compound	symmetry	theory	electron band mass [m_0]
α-quartz GeO2	#154	DFT (PBEsol)	0.40